rutile VO2 (P42/mnm), (110) surface, 6.4 Å film
functional: r2SCAN
total magnetic moment per atom: 0.33 Bohr magnetons per atom